When švenekite (CaH₄As₂O₈) is calculated with r²SCAN+rVV10, the B_0 is 49 GPa.
We ran DFT (r2SCAN) on Fe3Pd8 (I4/mmm) and found that its B_0 is 180 GPa.
When TiCrPdO₆ (P4₂nm) is calculated with r²SCAN+U, the B_0 is 234 GPa.
We ran DFT (r2SCAN) on Ti3WC4 (Pm-3m) and found that its B_0 is 302 GPa.
When RuCa₂Ge₂ (C2/m) is calculated with r²SCAN+rVV10, the B_0 is 68 GPa.
We ran DFT (r2SCAN) on Ga₂Zn₃O₆ (R3m) and found that its B_0 is 178 GPa.
When Mn₈Ge (I4/mmm) is calculated with DFT-PBEsol, the B_0 is 184 GPa.
When InIrMg₂ (F4̄3m) is calculated with DFT (r2SCAN), the B_0 is 108 GPa.